Computed values

Task: estimate the r²SCAN result for Sr7Pb3N2 (Cmmm).
Answer: calculated density 5.90 g/cm3, formation energy ΔE_cp relative to the most competing phases -32 meV atom⁻¹, energy of cohesion 3.34 eV atom⁻¹ and density of states at the Fermi energy 0.13 per eV per atom

Task: estimate the r²SCAN+rVV10 result for 1T-TiTe2 (P-3m1, no. 164).
Answer: E_exf per unit area 22.5 meV/Å^2

Task: estimate the r²SCAN+U result for LuY7Mo8F48 (R-3, no. 148) (remark: the magnetic order is undecided).
Answer: max. atomic moment 1.76 μB, spontaneous magnetization 0.00 T and E(lowest non-FM order) − E(FM) -1 meV per magnetic atom

Q: What does r²SCAN+D4 give for a (0 1 1)-oriented GeTe surface (Pnma, no. 62)?
A: The surface energy γ is 0.30 J m-2.